Simulation summary

In$_2$O$_3$ (amorphous), O atom (bonded to 4 In; 3.12 Å from the defect) at interstitial H (charge +1; as a hydroxyl; nearest metals In at 2.4 Å, In at 2.7 Å, In at 2.7 Å, In at 2.8 Å and In at 2.8 Å) | r2SCAN (remark: not checked against measurements; a learned potential made the glass; without the cell's charged background, about 0.2 eV higher per unit of positive charge; with the core hole its sign may differ) | initial-state O 1s core-level shift (CLS) from the mean O binding energy in the defect-free film 0.30 eV | initial-state O 1s core-level binding energy shift relative to the same atom in the defect-free structure 0.03 eV
SiO$_2$/GaN stack with interfaces on the polar GaN faces, Si atom (bonded to 3 O at 1.57 to 1.67 Å and 1 N at 1.80 Å; 2.1 Å from the defect's centre; 1.1 Å into the amorphous SiO2 from the interface at the N face (000-1) of GaN) at an O vacancy (charge +2; 1.3 Å into the amorphous SiO2 from the interface at the N face (000-1) of GaN) in a stack | PBEsol ΔSCF on HSE06 geometries (remark: atoms' shifts narrowly missed their lab check; one small model of the interface; includes a wider rearrangement of the stack; the frozen core made Si's shifts 12% too large in test molecules) | silicon 2p binding energy minus its average over the interior of the amorphous SiO$_2$ lacking the defect 0.04 eV | initial-state term of the Si 2p XPS chemical shift, measured from the mean peak position within the amorphous SiO$_2$ layer of the model without the defect 0.64 eV | final-state contribution to the Si 2p core-level shift relative to the mean line inside defect-free amorphous SiO$_2$ -0.60 eV
amorphous indium gallium oxide with an atomic In:Ga ratio of 1:2, O atom (bonded to 2 In and 1 Ga; 3.91 Å from the defect) at interstitial H (charge +1; as a hydroxyl; nearest metals Ga at 2.2 Å, Ga at 2.4 Å, Ga at 2.5 Å, In at 2.9 Å and Ga at 3.3 Å) | HSE06 on r²SCAN geometries (remark: such values missed their lab check; a learned potential made the glass) | NQCC C_Q for ¹⁷O 4.21 MHz
decomposition of surface-bound CH$_2$NCH$_2$ to surface-bound CH$_2$NCH and hydrogen adatom on Pt(111) | harmonic transition-state theory on RPBE//rev-vdW-DF2 | 200 °C forward rate constant, log10(k/s⁻¹) 6.5 | 300 °C forward rate constant, log10(k/s⁻¹) 7.7 | 400 °C forward rate constant, log10(k/s⁻¹) 8.6 | common logarithm of the rate constant of the back reaction in s⁻¹ per site, at 300 °C and unit coverages 5.3
H diffusion in bulk hcp Ti | PBEsol (remark: the same calculation in r2SCAN missed its lab check) | activation energy for interstitial H migration 0.54 eV
monoclinic hafnium dioxide, pair made of N in an interstitial position and a Zr-for-Hf substitution, charge -1, on the O site with 3 Hf at 2.04 to 2.14 Å, atom: N with 1 O at 1.51 Å, 2 Hf at 2.11 to 2.20 Å and 1 Zr at 2.22 Å, part of the defect | r²SCAN ΔSCF (remark: such values missed their lab check) | N 1s core-level shift with respect to N_O in the -1 charge state 2.11 eV | initial-state term of ΔE$_B$(N 1s) (reference: N on the O site, defect charge -1) 1.89 eV | final-state component of the N 1s CLS (vs. N_O with q = -1) 0.22 eV
NiAl (nickel monoaluminide) (#221), vacancy-assisted Sc migration, Al sublattice, paired with V_Al, rich limits at the elemental references or the onset of spontaneous vacancy formation, other compounds not considered | r2SCAN (remark: this method missed its lab check; an upper bound; diffusion in real samples may be far faster) | activation energy of diffusion with equilibrium vacancies, Ni-rich 2.84 eV | activation energy of diffusion with equilibrium vacancies, Al-rich 3.89 eV
(CH$_3$)$_3$CNH$_2$ on Cl/Rh(111) at an Cl precoverage of 6.0 atoms/nm², lateral cell area: 1.01 nm² | optB88-vdW//rev-vdW-DF2 (remark: the same calculation in rev-vdW-DF2 missed its lab check on clean surfaces) | adsorption energy E$_{ads}$ (negative = bound) -1.39 eV | adsorption energy relative to that on the clean surface (positive = destabilized) 0.12 eV
amorphous In-Ga-Zn-O (In:Ga:Zn = 1:3:2), Ga atom (bonded to 4 O at 1.80 to 1.90 Å), defect-free, melt-quenched sample 6 | r2SCAN (remark: such values missed their lab check; a learned potential made the glass; the sign means little, as η is near 1) | ⁷¹Ga NMR quadrupolar coupling parameter C_Q -15.7 MHz | EFG asymmetry parameter η 0.96
amorphous In-Ga-Zn-O (In:Ga:Zn = 3:1:2), O atom (bonded to 2 In and 2 Zn; 3.08 Å from the defect) at interstitial H (charge -1; as H on metal; nearest metals Zn at 1.7 Å, In at 1.9 Å, In at 2.2 Å, In at 2.8 Å and In at 3.2 Å) | HSE06 on r²SCAN geometries (remark: such values missed their lab check; a learned potential made the glass; usually not the lowest form at this charge) | NQCC C_Q for ¹⁷O 1.85 MHz
amorphous In-Ga-Zn-O (In:Ga:Zn = 4:1:1), O atom (bonded to 3 In; 3.11 Å from the defect) at an O vacancy holding one H (charge +1; as H on metal; the missing O was bonded to 4 In; nearest metals In at 2.1 Å, In at 2.2 Å, In at 2.3 Å, In at 2.8 Å and In at 3.8 Å) | r2SCAN (remark: such values missed their lab check; a learned potential made the glass) | NQCC C_Q for ¹⁷O 4.49 MHz | EFG asymmetry parameter η 0.73
orthorhombic-phase (100) Hf$_{0.5}$Zr$_{0.5}$O$_2$ on top of a-SiO$_2$, Zr atom (bonded to 6 O at 2.02 to 2.33 Å; 2.3 Å from the defect's centre; 1.5 Å into the orthorhombic Hf0.5Zr0.5O2 from the interface) at an O vacancy (charge 0; 0.4 Å into the orthorhombic Hf0.5Zr0.5O2 from the interface) in a stack | HSE06 ΔSCF (remark: atoms' shifts narrowly missed their lab check; one small model of the interface; the alloy is an ordered stand-in) | chemical shift of the Zr 3d line relative to its mean in defect-free orthorhombic Hf$_{0.5}$Zr$_{0.5}$O$_2$ 0.13 eV
single Ar atom inserted into amorphous TaN, in one cell, at the most stable site, with nearby atoms N 2.54, N 2.68, Ta 2.75, Ta 2.76, N 2.81, Ta 2.83, N 2.84, N 2.85, Ta 2.86, N 2.91, Ta 3.25, Ta 3.26, Ta 3.37, Ta 3.45, Ta 3.48 Å away, without zero-point energy | r2SCAN (remark: not checked against measurements; a learned potential made the glass) | solution energy at the most stable site per atom, relative to Ar gas 3.34 eV
interface-adjacent O vacancy for o-Hf$_{0.5}$Zr$_{0.5}$O$_2$(100) on a-Al$_2$O$_3$, 1.3 Å from interface 1 in a-Al$_2$O$_3$, coordinated by 3 Al | HSE06 (remark: one site in one model; a metastable level; this method missed its lab check) | (+1/0) charge transition level above the VBM of orthorhombic Hf$_{0.5}$Zr$_{0.5}$O$_2$ 3.33 eV | (+1/0) transition level below the conduction band minimum of orthorhombic Hf$_{0.5}$Zr$_{0.5}$O$_2$ 2.24 eV | Fermi level above the amorphous Al$_2$O$_3$ VBM at which charge states +1 and 0 have equal formation energy 2.95 eV | E$_C$ − E$_t$ (+1/0, a-Al$_2$O$_3$) 2.49 eV
S-doped AlN (P63mc, 1.39% of N sites substituted, 6.7×10²⁰ cm⁻³), dopants neutral and periodically arranged, cell fixed at undoped r2SCAN, Wyckoff site symmetry m, no SOC | LAK on r²SCAN geometries (remark: not checked against measurements) | magnetic moment per dopant atom 1 μB | magnetisation projected onto the S atom 0.00 μB | mag. moment on the atoms bonded to S 0.12 μB
clean (110) surface of InP, Si atom (bonded to N and 3 C) of intact adsorbed SiMe3(NMe2), adsorption density 0.68 nm⁻² | HSE06 ΔSCF on r²SCAN+rVV10 geometries (remark: not checked against measurements) | Si 2p3/2 core-level shift relative to Si bonded to N and 3 C in gas-phase SiMe3(NMe2) 0.20 eV
Ca-Nb co-doped h-BN-like GaN (33.3% Ca, 16.7% Nb of cation sites), constrained to be planar, fully relaxed, single Ga$_{24}$Ca$_{16}$Nb$_8$N$_{48}$ SQS | r2SCAN (remark: not checked against measurements) | total energy relative to the wurtzite structure 126.9 meV per formula unit
a-Al$_2$O$_3$ on monolayer MoS$_2$, Al atom (bonded to 3 O at 1.71 to 1.86 Å and 1 S at 2.23 Å; bonded to the added S; 2.1 Å into the amorphous Al2O3 from the interface) at S on O's site (charge 0; 1.0 Å into the amorphous Al2O3 from the interface) in a stack | r²SCAN ΔSCF on HSE06+D3(BJ) geometries (remark: atoms' shifts narrowly missed their lab check; one small model of the interface; the frozen core made Al's shifts 12% off in test molecules) | change in the same atom's Al 2p binding energy on introducing the defect -0.27 eV
surface reaction Ir(CH$_2$CHCH$_2$)(CO)$_3$(ads) + H(ads) → Ir(CO)$_3$(ads) + CH$_3$CHCH$_2$(ads) on Si-terminated IrSi(011) (lattice parameters b < a < c) | harmonic transition-state theory on RPBE//rev-vdW-DF2 (remark: a lower path, on which other bonds change too, may exist; a much lower path may exist) | log₁₀(k$_1$/s⁻¹), forward step, per site with θ = 1 for each adsorbed reactant, T = 200 °C 5.5 | log₁₀(k$_1$/s⁻¹), forward step, per site with θ = 1 for each adsorbed reactant, T = 300 °C 7.2 | log₁₀(k$_1$/s⁻¹), forward step, per site with θ = 1 for each adsorbed reactant, T = 400 °C 8.4 | common logarithm of the rate constant of the back reaction in s⁻¹ per site, at 300 °C and unit coverages -1.0
TaC (tantalum monocarbide) (#225), Na-for-Ta substitution | PBEsol on r²SCAN geometries (remark: not checked against measurements) | dissolution energy of Na with elemental bulk Na and Ta as reference states 3.47 eV
Ta$_2$C (tantalum hemicarbide) (#164), Ga in an interstitial position | optB86b-vdW on r²SCAN geometries (remark: not checked against measurements; it pushes an atom of C off its site) | heat of solution of Ga from bulk gallium 4.57 eV
diamond cubic silicon, pair made of Pt at a substitutional site and Bi at a substitutional site, total magnetic moment 1 μB for q = 0 and 0 μB for q = -1, metastable configuration at q = -1 | HSE06 (remark: the spin is unsure; such values missed their lab check) | 0 K emission peak width (FWHM) for capture of a CBM electron by the 0 charge state 0.08 eV | emission FWHM at 0 K for hole capture in charge state -1 0.08 eV
molybdenite (molybdenum(IV) sulfide) (#194), pair made of a Re-for-Mo substitution and a N-for-S substitution, 2H polytype, experimental lattice constants, charge state 0 | r2SCAN | mean QTAIM charge q(S) of 2 atoms 4.0 Å from the centre of the defect -0.64 e | Bader charge on a single Mo atom at 4.0 Å from the defect centre 1.27 e
the gas-phase dissociation BMe2(OPh)⁺ → BMe2 + OPh⁺ | ωB97M-V//ωB97X-D3(BJ) (remark: not checked against measurements) | ΔE$_{diss}$(0 K) 5.39 eV
ScAl (#221), free-standing [111] NW (diameter 1 nm), modeled as a periodic Al$_{12}$Sc$_{12}$ cell of 24 atoms | PBEsol on rescaled r²SCAN geometries (remark: partly reconstructed from the ideal cut) | largest atomic moment, m$_{max}$ 0.24 μB | lowest signed atom-resolved magnetic moment (positive along the largest moment) -0.05 μB | net magnetic moment per 24-atom cell (sum of atomic moments) 0.82 μB
silicon-doped α-Ga$_2$O$_3$ (R-3c), 3.12% Ga-site substitution, 1.3×10²¹ cm⁻³, non-SOC calculation, ordered array of neutral impurities, host at its undoped r2SCAN lattice constants | r2SCAN (remark: not checked against measurements) | electron Fermi energy (E$_F$ − E$_c$) with the donors replaced by host atoms and their electrons compensated by jellium 1.284 eV
an O vacancy in amorphous In-Ga-Zn oxide (In:Ga:Zn = 2:3:1), 174-atom sample no. 4 | HISS + transition-state theory with r²SCAN prefactors (remark: a learned potential made the glass; not checked against measurements; corrected for the glass's own relaxation) | activation energy of diffusion for the defect in the +2 charge state, 100–400 °C 1.33 eV | common logarithm of the pre-exponential diffusion constant D₀ in cm² s⁻¹, charge state +2, 100 to 400 °C -1.1
cyclo[CCHCHCHCHCH] adsorbed on Al/Ru-terminated RuAl(110) | optB88-vdW//rev-vdW-DF2 (remark: the same calculation in rev-vdW-DF2 missed its lab check) | formation energy referenced to gas-phase CH$_4$ and H$_2$ 5.71 eV
bare β-Si3N4(0001), reacted SiH2I2 (split into H2ISi (on N and Si) and I (on Si)), coverage 0.67 per nm² | r²SCAN on r²SCAN+rVV10 geometries (remark: the surface is metastable, as it has a lower form; other products may be lower) | vacuum level with the adsorbate relative to that of the adsorbate-free surface -0.45 eV
amorphous gallium zinc oxide with an atomic Ga:Zn ratio of 1:1, O atom (bonded to 1 Ga and 2 Zn; 3.42 Å from the defect) at an O vacancy holding one H (charge +1; as H on metal; the missing O was bonded to 1 Ga and 3 Zn; nearest metals Ga at 1.9 Å, Zn at 2.1 Å, Zn at 2.7 Å, Ga at 2.8 Å and Zn at 3.1 Å) | r2SCAN (remark: not checked against measurements; a learned potential made the glass; without the cell's charged background, about 0.2 eV higher per unit of positive charge; with the core hole its sign may differ) | initial-state O 1s core-level shift (CLS) from the mean O binding energy in the defect-free film -0.27 eV | initial-state O 1s core-level binding energy shift relative to the same atom in the defect-free structure -0.06 eV
reaction of MoCl$_2$F$_3$ with HF to form MoClF$_4$ and HCl in the gas phase | ωB97M-V//ωB97X-D3(BJ) (remark: this method missed its lab check on activation energies) | ΔH‡ (298 K, doublet path, vs. separated reactants) -7.5 kJ mol⁻¹
Ga$_2$O$_3$ (amorphous), O atom (bonded to 3 Ga at 1.85 to 1.89 Å), defect-free, melt-quenched sample 6 | HSE06 on r²SCAN geometries (remark: such values missed their lab check; a learned potential made the glass) | NQCC C_Q for ¹⁷O 5.58 MHz